Computed values

Q: What does DFT (PBEsol) give for monoclinic ordered Zr₀.₅Ti₀.₅Ni [Pm]?
A: The formation energy per atom is -0.41 eV/atom.

Q: What does AM05 give for trigonal CoCu [P3m1]?
A: The net magnetic moment μ is 0.80 Bohr magnetons per atom.